The neutral V_Al defect in aluminum telluride Al₂Te₅ [#12] (Al-rich chemical potentials) was studied in r2SCAN+rVV10, where its energy of formation equals 2.69 eV.